Calculated properties

DFT-HSE06 predicts that NbSi in Cmcm has a density of states within about 0.2 eV of the Fermi level of 0.426 states/eV per atom and a mean Fermi velocity of 6.404 10⁵ m/s.

mTASK gives C49 hafnium digermanide (-2% uniaxial strain along [001]) a density of states within about 0.2 eV of the Fermi level of 0.255 states/eV per atom.

LDA+SOC predicts that Ti2Cd in #139 has a density of states within about 0.2 eV of the Fermi level of 0.671 states/eV per atom and a mean Fermi velocity of 2.819 10⁵ m/s.

DFT-PBEsol gives TlGe2Sb in #122 a density of states within about 0.2 eV of the Fermi level of 0.118 states/eV per atom, a shear modulus (Hill average) of 20.54 GPa, a Young's modulus (Hill average) of 53.29 GPa, an elastic constant C11 of 62.09 GPa, an elastic constant C12 of 34.87 GPa and an elastic constant C13 of 34.51 GPa.

DFT-HSE06 predicts that MoTi4C5 in I4/m has a density of states within about 0.2 eV of the Fermi level of 0.229 states/eV per atom.

HSE12 gives SrMgSn2Al in #119 a density of states within about 0.2 eV of the Fermi level of 0.279 states/eV per atom.

DFT (LDA) gives W8NbMo in #2 (-3% biaxial strain in the (001) plane) a density of states within about 0.2 eV of the Fermi level of 0.459 states/eV per atom.

WC gives Ta2BeNb3 in R-3m a density of states within about 0.2 eV of the Fermi level of 0.933 states/eV per atom.

DFT-r2SCAN predicts that HfAl2Mn3 in #123 (+5.4% shear strain between [100] and [001]) has a density of states within about 0.2 eV of the Fermi level of 0.630 states/eV per atom, a spin polarisation near the Fermi level of -32.68 %, a largest spin moment on one atom of 3.444 μB, an energy relative to the unstrained cell of 15.32 meV/atom and a shear stress of 5.865 GPa.

DFT-r2SCAN predicts that HfZr2Cu in P4/mmm (-0.8% biaxial strain in the (001) plane) has a density of states within about 0.2 eV of the Fermi level of 0.712 states/eV per atom, a mean Fermi velocity of 2.863 10⁵ m/s, an energy relative to the unstrained cell of 1.209 meV/atom and a mean in-plane stress, positive in tension of -1.179 GPa.

DFT-PBEsol predicts that TaAgCo4 in #216 (on the lattice of TaRhCo4) has a density of states within about 0.2 eV of the Fermi level of 1.366 states/eV per atom, a spin polarisation near the Fermi level of -54.89 % and a largest spin moment on one atom of 0.798 μB.

HSE12 gives HfCuZn2 in #216 a density of states within about 0.2 eV of the Fermi level of 0.254 states/eV per atom, a mean Fermi velocity of 9.361 10⁵ m/s, a shear modulus (Hill average) of 46.61 GPa, a Young's modulus (Hill average) of 123.5 GPa, an elastic constant C11 of 151.9 GPa and an elastic constant C12 of 99.73 GPa.